Simulation summary

B3LYP-D4/C-PCM with 12 explicit outer waters gives C$_3$H$_6$O$_3$ in an aqueous medium (singlet, protonated at alcohol O and carboxyl O; ligand, in any protonation state: L-lactate) a mean number of hydrogen bonds accepted from the solute by outer-shell water molecules of 2 and a mean number of H-bonds accepted by the solute from the outer waters of 3.